| Compound | Space group | System | Theory | Result |
|---|---|---|---|---|
| SrCsH3 | Pm-3m | gap: HSE06, wavelength: 589, thickness: 500 | r²SCAN+rVV10 with independent particles and HSE06's gap, where absorption reaches 1 per μm | photon energy at α = 1 × 10⁴ cm⁻¹ 3.83 eV |
| Co2BeO4 | P6_3mc | - | r2SCAN | D_calc 5.61 g/cc; formation energy ΔE_cp relative to the most competing phases 13 meV/atom; cohesive energy 5.31 eV atom⁻¹ |
| HgMoO4 | C2/c | - | HSE06 | computed smallest direct band-gap energy E_g,dir 3.80 eV |
| Au2BaGe2 | I4/mmm | (112)-oriented surface | PBE | work function Φ 3.66 eV |